Relaxed structures from a DFT study of Fe on Ga's site at the perfect screw dislocation in GaAs (F-43m)

They can include metastable forms and reference structures, such as a clean host or a free molecule. Learned potentials proposed many of the starting structures, and made any amorphous part.

The defect in the dipole's cell (As288FeGa287, charge +1, net moment 4 μB), relaxed in r2SCAN:
576
Lattice="21.2493 -19.6576 2.0034 20.655 19.6576 -2.0062 0 0 16.0337" pbc="T T T"
Ga 30.11 10.236 -0.976
As 27.78 9.464 -0.755
Ga 13.837 6.89 -0.676
As 13.842 9.345 -0.749
As 25.462 6.197 -0.565
Ga 16.154 10.183 -0.599
Ga 23.121 10.265 -0.569
As 16.152 12.638 -0.566
Ga 25.431 13.558 -0.596
As 18.508 6.126 -0.505
Ga 20.816 6.97 -0.489
As 20.809 9.423 -0.531
As 23.115 12.72 -0.509
Ga 18.461 13.48 -0.476
Ga 18.535 3.675 -0.359
As 18.436 15.932 -0.33
Ga 20.736 16.785 -0.298
Ga 40.717 0.398 0.026
As 20.659 19.233 -0.034
Ga 5.79 0.481 0.113
As 25.711 -3.655 0.401
Ga 14.124 -2.954 0.384
As 5.688 2.92 0.387
Ga 35.964 3.62 0.44
Ga 28.04 -2.853 0.492
Ga 8.004 3.692 0.623
As 11.855 -3.883 0.694
As 33.657 2.747 0.653
As 8.01 6.159 0.737
As 30.405 -6.941 0.843
Ga 11.814 -6.297 0.772
Ga 31.302 6.948 0.894
As 10.336 9.4 0.984
As 31.292 9.405 0.975
As 9.462 -6.969 1.117
Ga 10.329 6.937 1.065
Ga 32.708 -6.112 1.183
As 28.958 6.211 1.203
Ga 12.664 10.183 1.201
As 32.684 -3.608 1.252
As 12.726 2.783 1.332
Ga 28.892 3.776 1.259
Ga 26.614 10.283 1.288
As 15.016 6.091 1.373
Ga 24.292 7.006 1.449
As 17.323 9.38 1.421
As 24.295 9.458 1.419
As 26.617 12.741 1.361
Ga 14.978 13.468 1.417
Ga 7.042 -2.769 1.527
Ga 15.028 3.633 1.521
As 21.985 6.16 1.524
Ga 17.329 6.925 1.474
Ga 19.635 10.22 1.473
As 19.626 12.673 1.521
Ga 21.934 13.517 1.519
As 4.742 -3.641 1.582
Ga 35.022 -2.849 1.564
As 26.615 2.942 1.58
As 10.714 -0.57 1.662
As 19.706 2.852 1.681
Ga 22.002 3.709 1.664
As 21.901 15.968 1.676
As 34.843 -0.397 1.864
Ga 12.947 0.368 1.92
Ga 26.637 0.518 1.931
As 17.502 -0.454 2.027
As 24.386 -0.395 1.999
Ga 2.282 0.436 2.003
Ga 19.791 0.406 1.974
Ga 37.186 0.372 2.015
As 6.961 -0.335 2.095
As 20.004 -16.809 2.293
Ga 22.307 -15.957 2.309
As 22.206 -3.687 2.298
Ga 17.571 -2.904 2.279
Ga 24.51 -2.843 2.342
As 22.284 -13.502 2.446
As 19.927 -6.985 2.446
As 15.271 -3.753 2.406
As 37.169 2.82 2.386
Ga 4.534 3.726 2.409
Ga 17.632 -12.738 2.492
Ga 24.595 -12.668 2.52
As 17.624 -10.28 2.544
Ga 19.938 -9.442 2.495
Ga 15.281 -6.206 2.54
Ga 22.237 -6.145 2.453
As 15.315 -13.573 2.591
As 24.593 -10.208 2.552
As 26.908 -6.911 2.616
As 29.253 -3.633 2.647
Ga 10.613 -2.915 2.613
Ga 26.906 -9.371 2.685
As 9.176 3.01 2.724
Ga 32.541 3.67 2.72
Ga 12.969 -9.478 2.757
As 12.97 -7.029 2.772
Ga 29.241 -6.118 2.798
As 32.473 6.121 2.845
Ga 30.114 10.245 3.034
Ga 9.077 0.605 3.069
As 11.523 6.106 3.136
As 33.916 -7.018 3.179
Ga 8.29 -6.1 3.186
As 30.153 3.018 3.21
Ga 11.524 3.638 3.231
Ga 31.554 -2.941 3.35
Ga 13.839 6.918 3.332
Ga 27.78 7.001 3.255
As 13.831 9.38 3.257
As 27.787 9.456 3.258
As 8.316 -3.631 3.361
As 25.461 6.198 3.45
Ga 16.15 10.195 3.404
Ga 23.117 10.257 3.439
As 16.143 12.652 3.433
Ga 25.426 13.549 3.405
As 36.212 -3.73 3.541
As 18.501 6.113 3.502
Ga 20.809 6.961 3.52
As 20.806 9.415 3.475
As 23.112 12.711 3.496
Ga 18.456 13.487 3.53
Ga 3.546 -2.834 3.645
As 16.216 2.81 3.585
Ga 18.523 3.659 3.65
Ga 25.454 3.754 3.595
Ga 38.52 -2.896 3.689
As 23.167 2.89 3.691
As 18.428 15.941 3.676
Ga 20.73 16.792 3.712
As 38.457 -0.445 3.942
Ga 29.862 0.75 3.866
As 3.389 -0.396 3.988
As 20.959 -0.425 3.998
As 27.774 -0.389 4
Ga 16.264 0.372 3.97
Ga 23.231 0.443 3.969
Ga 40.75 0.404 3.999
As 20.645 19.24 3.988
As 13.938 -0.484 4.071
Ga 5.656 0.436 4.075
Ga 33.954 0.407 4.055
As 23.48 -16.773 4.288
Ga 18.825 -15.996 4.327
As 18.737 -3.727 4.297
Ga 21.035 -2.874 4.27
Ga 18.762 -6.181 4.444
As 25.683 -3.653 4.418
Ga 14.079 -2.928 4.391
As 5.71 2.904 4.396
As 18.803 -13.54 4.474
As 25.761 -13.478 4.531
Ga 21.116 -12.699 4.459
As 21.105 -10.242 4.501
Ga 23.419 -9.407 4.54
As 16.454 -7.021 4.53
As 23.407 -6.948 4.484
Ga 28.001 -2.855 4.534
As 31.736 -0.604 4.479
Ga 36.004 3.645 4.454
Ga 14.154 -12.756 4.641
Ga 16.461 -9.474 4.565
Ga 25.721 -6.118 4.579
As 33.69 2.806 4.646
Ga 28.075 -12.662 4.703
As 14.147 -10.307 4.712
As 28.076 -10.208 4.711
As 11.745 -3.664 4.679
Ga 7.997 3.828 4.683
Ga 11.76 -6.148 4.772
As 7.988 6.25 4.76
Ga 30.403 -9.435 4.94
As 30.414 -6.977 4.86
Ga 31.292 6.952 4.911
As 10.34 9.405 4.996
As 31.287 9.407 4.986
As 9.452 -6.95 5.133
Ga 10.333 6.947 5.072
Ga 32.768 -6.306 5.187
As 28.962 6.177 5.227
Ga 12.668 10.173 5.245
As 32.815 -3.883 5.269
Ga 26.603 10.286 5.289
As 12.719 2.732 5.37
Ga 28.925 3.728 5.353
As 15.01 6.073 5.376
As 17.321 9.376 5.421
As 24.289 9.455 5.428
As 26.601 12.737 5.369
Ga 14.988 13.441 5.441
Ga 7.062 -2.812 5.5
Ga 15.025 3.609 5.536
As 21.981 6.159 5.533
Ga 17.323 6.918 5.48
Ga 24.287 7.003 5.463
Ga 19.634 10.219 5.478
As 19.628 12.675 5.523
Ga 21.94 13.521 5.523
As 4.748 -3.657 5.582
Ga 35.092 -2.945 5.577
As 26.62 2.921 5.601
Ga 9.041 0.552 5.675
As 19.703 2.851 5.689
Ga 21.999 3.708 5.677
As 21.912 15.976 5.677
As 35.153 -0.496 5.942
As 17.5 -0.461 5.974
As 6.833 -0.392 6.026
As 24.365 -0.396 6.018
Ga 2.283 0.437 6.047
Ga 19.78 0.403 5.951
Ga 37.4 0.381 6.018
Ga 26.625 0.487 5.972
Ga 12.852 0.327 6.134
As 20.008 -16.807 6.294
Ga 22.31 -15.962 6.311
As 22.196 -3.691 6.314
Ga 17.56 -2.909 6.274
As 15.262 -3.761 6.386
Ga 24.494 -2.841 6.366
As 37.202 2.814 6.39
Ga 4.532 3.724 6.39
As 22.287 -13.507 6.452
Ga 17.637 -12.73 6.503
Ga 24.598 -12.67 6.53
Ga 19.938 -9.44 6.507
As 19.924 -6.985 6.46
Ga 15.278 -6.214 6.536
Ga 22.233 -6.147 6.466
As 15.321 -13.56 6.613
As 17.625 -10.275 6.558
As 24.587 -10.215 6.56
As 26.896 -6.943 6.62
As 29.232 -3.686 6.636
Ga 12.964 -9.479 6.733
Ga 26.905 -9.402 6.689
As 12.96 -7.026 6.72
As 9.17 2.864 6.657
Ga 29.22 -6.149 6.799
Ga 10.611 -3.017 6.827
Ga 32.445 3.646 6.778
As 32.464 6.108 6.851
As 31.691 -0.644 7.01
Ga 30.107 10.239 7.044
As 10.698 -0.592 7.085
As 11.507 6.097 7.141
Ga 8.269 -6.109 7.206
Ga 31.582 -3.074 7.183
Ga 11.478 3.635 7.207
Ga 27.764 7.024 7.247
As 33.92 -7.033 7.255
As 30.127 2.857 7.296
Ga 13.837 6.885 7.339
As 13.843 9.338 7.267
As 27.776 9.468 7.254
As 8.273 -3.653 7.401
Ga 16.156 10.173 7.415
Ga 23.118 10.268 7.447
As 16.157 12.626 7.446
Ga 25.428 13.561 7.417
As 18.506 6.126 7.511
As 25.458 6.189 7.456
Ga 20.813 6.97 7.529
As 20.806 9.424 7.485
As 23.112 12.722 7.507
Ga 18.464 13.474 7.54
As 36.227 -3.764 7.586
Ga 3.561 -2.825 7.646
As 16.238 2.817 7.602
Ga 25.464 3.74 7.616
Ga 38.527 -2.909 7.712
As 23.165 2.89 7.701
Ga 18.533 3.675 7.659
As 18.444 15.927 7.687
Ga 20.742 16.784 7.718
Ga 33.854 0.33 7.881
As 38.475 -0.462 8.01
As 3.487 -0.383 8.004
As 20.913 -0.422 8.009
As 27.772 -0.403 7.99
Ga 16.428 0.382 7.974
Ga 23.194 0.443 7.978
Ga 40.751 0.402 8.037
As 20.665 19.232 7.989
As 14.189 -0.505 8.059
Ga 5.79 0.48 8.13
As 23.475 -16.77 8.299
Ga 18.846 -15.988 8.338
As 18.717 -3.723 8.305
Ga 21.015 -2.871 8.278
Ga 29.98 0.554 8.313
As 25.688 -3.669 8.419
Ga 14.124 -2.954 8.402
As 5.687 2.919 8.405
Ga 35.992 3.611 8.448
As 18.812 -13.537 8.482
As 25.764 -13.478 8.543
Ga 21.122 -12.699 8.466
As 21.107 -10.244 8.509
Ga 23.419 -9.41 8.549
As 16.439 -7.015 8.541
As 23.406 -6.954 8.492
Ga 18.75 -6.178 8.453
Ga 27.996 -2.828 8.514
Ga 16.449 -9.471 8.576
Ga 25.719 -6.126 8.583
As 33.679 2.735 8.617
Ga 8.002 3.689 8.64
Ga 14.139 -12.743 8.654
Ga 28.071 -12.642 8.748
As 14.126 -10.282 8.721
As 28.075 -10.193 8.738
As 11.855 -3.882 8.711
Ga 11.813 -6.296 8.79
As 8.008 6.155 8.755
As 30.408 -6.966 8.867
Ga 31.291 6.961 8.917
Ga 30.409 -9.43 8.954
As 10.335 9.39 9.005
As 31.294 9.416 8.996
As 9.461 -6.966 9.135
Ga 10.328 6.93 9.084
Ga 32.726 -6.189 9.213
As 28.944 6.252 9.217
Ga 12.667 10.158 9.228
As 32.73 -3.715 9.297
As 12.726 2.783 9.35
Ga 28.95 3.829 9.281
Ga 26.609 10.293 9.297
As 15.015 6.091 9.392
As 17.322 9.38 9.441
As 24.292 9.462 9.434
As 26.615 12.749 9.373
Ga 14.987 13.433 9.438
Ga 7.041 -2.768 9.544
Ga 15.027 3.634 9.54
As 21.984 6.162 9.542
Ga 17.328 6.925 9.493
Ga 24.291 7.01 9.465
Ga 19.633 10.22 9.491
As 19.624 12.674 9.541
Ga 21.933 13.517 9.537
As 4.74 -3.639 9.598
Ga 35.058 -2.943 9.587
As 26.663 2.908 9.595
As 10.714 -0.568 9.678
As 19.703 2.853 9.701
Ga 22 3.709 9.685
As 21.898 15.968 9.697
As 34.949 -0.499 9.907
Ga 12.947 0.369 9.937
Ga 26.612 0.444 9.944
As 17.497 -0.453 10.05
As 24.345 -0.397 10.016
Ga 2.286 0.436 10.023
Ga 19.783 0.408 10.002
Ga 37.261 0.369 10.016
As 6.958 -0.334 10.114
As 20.014 -16.807 10.309
Ga 22.316 -15.955 10.326
As 22.192 -3.695 10.313
Ga 17.569 -2.904 10.299
As 15.27 -3.752 10.424
Ga 24.488 -2.841 10.355
As 37.18 2.81 10.4
Ga 4.533 3.726 10.427
As 22.286 -13.501 10.463
Ga 17.632 -12.743 10.509
Ga 24.596 -12.668 10.538
Ga 19.934 -9.446 10.512
As 19.921 -6.99 10.463
Ga 22.229 -6.149 10.469
As 15.315 -13.583 10.607
As 17.621 -10.285 10.561
As 24.591 -10.209 10.569
As 26.906 -6.917 10.629
Ga 15.281 -6.205 10.559
As 29.262 -3.642 10.631
Ga 10.613 -2.913 10.63
Ga 26.904 -9.373 10.702
As 9.175 3.01 10.742
Ga 12.97 -9.474 10.776
As 12.971 -7.026 10.791
Ga 29.234 -6.114 10.806
Ga 32.494 3.646 10.754
As 32.486 6.109 10.845
Ga 30.04 0.613 10.881
Ga 9.076 0.605 11.087
Ga 30.115 10.256 11.05
As 33.925 -7.052 11.217
Ga 8.29 -6.096 11.203
As 30.138 3.017 11.234
As 11.522 6.105 11.157
Ga 31.579 -2.961 11.326
Ga 11.523 3.637 11.25
Ga 27.768 7.041 11.258
As 13.831 9.376 11.287
As 27.781 9.485 11.271
As 8.316 -3.628 11.378
Ga 13.839 6.915 11.355
Ga 16.15 10.191 11.429
Ga 25.426 13.549 11.423
As 18.5 6.116 11.521
As 25.463 6.199 11.459
Ga 20.809 6.963 11.536
As 20.805 9.417 11.494
Ga 23.117 10.26 11.456
As 16.142 12.647 11.466
As 23.112 12.712 11.514
As 36.232 -3.778 11.57
As 16.215 2.811 11.604
Ga 25.473 3.747 11.569
Ga 18.453 13.486 11.553
Ga 38.526 -2.909 11.709
Ga 3.544 -2.835 11.665
As 23.178 2.894 11.705
Ga 18.521 3.661 11.668
As 18.422 15.939 11.705
Ga 20.723 16.791 11.735
As 27.938 -0.329 11.925
As 38.457 -0.461 11.975
As 3.387 -0.397 12.01
As 20.962 -0.422 12.026
Ga 16.262 0.374 11.992
Ga 23.234 0.448 11.991
Ga 40.747 0.398 12.023
As 20.634 19.238 12.016
As 13.937 -0.482 12.091
Ga 33.978 0.334 12.051
Ga 5.654 0.436 12.094
As 31.732 -0.603 12.154
As 23.48 -16.774 12.308
Ga 18.835 -16 12.345
As 18.739 -3.726 12.317
Ga 21.037 -2.872 12.29
As 25.693 -3.644 12.413
Ga 14.08 -2.925 12.41
As 5.709 2.904 12.415
As 18.805 -13.543 12.491
As 25.76 -13.478 12.549
Ga 21.117 -12.7 12.477
As 21.106 -10.242 12.518
As 16.456 -7.02 12.548
As 23.41 -6.945 12.498
Ga 18.764 -6.18 12.462
Ga 27.992 -2.775 12.468
Ga 36.008 3.631 12.474
Ga 16.463 -9.474 12.582
Ga 23.42 -9.405 12.556
Ga 25.724 -6.107 12.587
As 33.709 2.762 12.634
Ga 14.157 -12.757 12.657
Ga 28.074 -12.663 12.72
As 14.15 -10.307 12.728
As 28.074 -10.21 12.728
As 11.746 -3.66 12.697
Ga 7.997 3.829 12.701
Ga 11.762 -6.143 12.79
As 7.987 6.252 12.778
As 30.408 -6.978 12.87
Ga 31.3 6.955 12.909
Ga 30.399 -9.434 12.955
As 10.337 9.412 13.013
As 31.294 9.411 12.996
Ga 10.332 6.952 13.09
As 9.453 -6.941 13.15
Ga 32.759 -6.306 13.207
As 28.956 6.23 13.221
As 32.807 -3.893 13.267
Ga 28.923 3.797 13.261
Ga 12.662 10.188 13.269
Ga 26.604 10.288 13.312
As 12.719 2.733 13.388
As 15.011 6.073 13.397
As 17.322 9.377 13.445
As 24.29 9.456 13.444
As 26.602 12.739 13.39
Ga 7.061 -2.811 13.518
As 21.983 6.161 13.549
Ga 17.324 6.919 13.501
Ga 24.29 7.004 13.47
Ga 19.635 10.221 13.497
As 19.628 12.676 13.544
Ga 14.977 13.458 13.468
Ga 21.94 13.521 13.542
As 4.748 -3.657 13.6
Ga 35.086 -2.954 13.572
As 26.641 2.943 13.592
Ga 15.025 3.609 13.556
Ga 9.041 0.553 13.692
As 19.705 2.853 13.704
Ga 22.001 3.71 13.682
As 21.911 15.975 13.696
Ga 26.713 0.501 13.873
As 17.504 -0.459 13.995
As 35.089 -0.548 13.996
As 6.833 -0.391 14.044
As 24.434 -0.384 14.017
Ga 37.331 0.342 14.039
Ga 19.785 0.405 13.974
Ga 2.275 0.436 14.069
Ga 12.85 0.328 14.153
As 20.003 -16.812 14.318
Ga 22.306 -15.964 14.331
As 22.215 -3.681 14.329
Ga 17.564 -2.906 14.292
As 15.266 -3.758 14.404
Ga 24.52 -2.833 14.367
As 37.179 2.791 14.419
Ga 4.53 3.726 14.408
As 22.286 -13.508 14.471
Ga 17.638 -12.733 14.521
Ga 24.596 -12.669 14.547
Ga 19.941 -9.438 14.524
As 19.931 -6.98 14.477
Ga 22.242 -6.14 14.481
As 15.324 -13.568 14.626
As 17.628 -10.276 14.575
As 24.587 -10.214 14.576
As 26.896 -6.938 14.629
Ga 15.281 -6.211 14.552
As 29.209 -3.672 14.599
Ga 12.968 -9.473 14.746
Ga 26.904 -9.397 14.703
As 12.963 -7.021 14.736
As 31.745 -0.593 14.675
As 9.17 2.866 14.674
Ga 29.215 -6.133 14.802
Ga 10.611 -3.016 14.844
Ga 32.533 3.642 14.765
As 32.474 6.109 14.852
Ga 31.53 -3.001 15.117
As 10.697 -0.591 15.103
Ga 8.269 -6.107 15.224
As 30.127 3.014 15.235
Ga 11.478 3.638 15.224
As 11.507 6.1 15.157
As 33.909 -7.015 15.281
Ga 29.819 0.648 15.315
Ga 27.773 7.019 15.266
As 8.273 -3.652 15.419
As 36.199 -3.748 15.614
As 16.24 2.816 15.619
Ga 25.454 3.75 15.588
Ga 38.501 -2.904 15.736
Ga 3.561 -2.827 15.665
As 23.166 2.891 15.709
Fe 33.726 0.41 15.839
As 38.433 -0.459 16.041
As 3.487 -0.384 16.021
As 20.946 -0.417 16.021
As 27.808 -0.4 16.036
Ga 16.427 0.381 15.991
Ga 23.24 0.445 15.979
As 14.188 -0.505 16.076
As 23.473 -16.771 16.319
As 18.729 -3.718 16.321
Ga 21.03 -2.867 16.293
Ga 18.822 -16.001 16.359
As 18.807 -13.544 16.5
Ga 21.117 -12.702 16.483
As 21.109 -10.244 16.526
As 23.414 -6.947 16.509
Ga 18.756 -6.174 16.469
As 25.765 -13.475 16.56
Ga 16.454 -9.467 16.591
Ga 23.422 -9.406 16.566
As 16.444 -7.011 16.557
Ga 25.73 -6.118 16.597
Ga 14.147 -12.737 16.667
As 14.13 -10.277 16.735
Ga 28.072 -12.636 16.764
As 28.077 -10.184 16.753
Ga 30.41 -9.412 16.968
